ZnIn₂Te₃Se (No. 1) was studied in r²SCAN+rVV10, where its formation enthalpy equals -0.5 eV per atom. Ag6PdF12 (R-3) was studied in DFT (r2SCAN), where its formation enthalpy equals -1.3 eV per atom. Within DFT (r2SCAN), La₂ScVS₆ (No. 14) is found to have a formation enthalpy of -2.1 eV per atom. Within DFT (r2SCAN), SrAl₂As₂O₇ (No. 155) is found to have a formation enthalpy of -2.5 eV per atom. potassium metaplumbate (No. 193) was studied in DFT (r2SCAN), where its formation enthalpy equals -1.4 eV per atom. La₃FeAlS₇ (No. 173) was studied in DFT (r2SCAN), where its formation enthalpy equals -2.0 eV per atom. Within r²SCAN+U, InWO4 (P21/c) is found to have a formation enthalpy of -2.0 eV per atom. Within DFT (r2SCAN), Bi₃ZrNbO₉ (No. 4) is found to have a formation enthalpy of -2.2 eV per atom.